crystal, symmetry, system, method, remark, energy gain on moving from the preferred terrace site to the preferred step site (positive if more stable at the step) [eV], "ΔE_step per unit step length (Cl, terrace → step) [meV/Å]", log₁₀(θ_step/θ_terrace) for the most favorable step and terrace sites in the dilute Boltzmann limit at 25 °C, log₁₀(θ_step/θ_terrace) for the most favorable step and terrace sites in the dilute Boltzmann limit at 200 °C, log₁₀(θ_step/θ_terrace) for the most favorable step and terrace sites in the dilute Boltzmann limit at 400 °C
Cu, Fm-3m, "atomic chlorine adsorbed on the (100) surface, (9 -1 1) vicinal without reconstruction, 11.4 Å wide terraces separated by steps running along [011], Cl–Cl spacing 7.6 Å parallel to the steps", RPBE on rescaled PBEsol geometries, not checked against measurements, 0.28, -35, 4.7, 2.9, 2.1